[r2SCAN+rVV10] trigonal cesium nonachlorodibismuthate (P-3m1, no. 164): net magnetic moment μ = 0.00 μB/atom
[r2SCAN+rVV10] K3TlBr4 (Pm-3m): net magnetic moment μ = 0.00 μB/atom
[PBE] Rb2CuTaSe4 (Fddd): net magnetic moment μ = 0.00 μB/atom
[HSE06] hexagonal GaAlO3 (P63/mmc, no. 194): net magnetic moment μ = 0.00 μB/atom